At the r2SCAN+rVV10 level, pyridine adsorbed on hydroxylated monoclinic HfO2(-111), with 2.3 terminal OH and 2.3 bridging OH per nm² (undissociated, 0.76 molecules/nm²) shows a deformation energy of the surface of 0.24 eV, a deformation energy of the adsorbate of 0.02 eV, an interaction energy of the deformed adsorbate and surface of -1.73 eV and a nonlocal dispersion term of the adsorption energy of -0.35 eV.
According to r2SCAN+rVV10, toluene adsorbed on α-cristobalite SiO2(101) with 4.9 single silanols per nm² (undissociated, 0.61 molecules/nm²) has a deformation energy of the surface of 0.12 eV, a deformation energy of the adsorbate of 0.00 eV, an interaction energy of the deformed adsorbate and surface of -0.77 eV and a nonlocal dispersion term of the adsorption energy of -0.30 eV.
At the r2SCAN+rVV10 level, SiMe3(OH) adsorbed on bare α-Al2O3(0001) (undissociated, 0.73 molecules/nm²) (remark: at best metastable, as a reacted form is lower in r2SCAN+rVV10) shows a deformation energy of the surface of 0.31 eV, a deformation energy of the adsorbate of 0.12 eV, an interaction energy of the deformed adsorbate and surface of -2.32 eV and a nonlocal dispersion term of the adsorption energy of -0.33 eV.
At the r2SCAN+rVV10 level, GaEt3 adsorbed on Si(100)-(2×1), with one Cl on each dimer atom (undissociated, 0.85 molecules/nm²) (remark: at best metastable, as a reacted form is lower in r2SCAN+rVV10) shows a deformation energy of the surface of 0.01 eV, a deformation energy of the adsorbate of 0.03 eV, an interaction energy of the deformed adsorbate and surface of -0.57 eV and a nonlocal dispersion term of the adsorption energy of -0.38 eV.